Simulation summary

Compound  Symmetry  System  Theory  Remark  DOS near EF (about ±0.4 eV) [states/eV per atom]
AlGaNi₈Y₂  Cmmm  -  DFT-PBE  -  0.654
ThCr2Si2-type LaCo2P2  I4/mmm  Cl substituting for P, 25% Cl  AM05  -  0.885
ThGeSe  I4/mmm  neutral Se vacancy, 30-atom cell  LAK  doubtful  0.247
C₂NbSi  P3m1  Y_Nb (site 3 of 3), substituted fraction x = 1/9  DFT (LDA)  -  0.353